crystal; symmetry; functional; remark; calculated widest DOS gap near the Fermi level EF [eV]
NaCoZr2F11; C2/m; DFT (PBEsol); doubtful; 1.373